grain boundary diffusion of Ru along the Σ3(111)[11̄0] symmetric tilt boundary of fcc Ir was studied in PBEsol (remark: the same calculation in r2SCAN missed its lab check), where its energy penalty for substitutional occupancy by Ru relative to its most stable state there equals 0.00 eV and its relative energy of the substitutional Ru–vacancy pair on Ir sites, referenced to the most stable Ru state there equals 1.58 eV.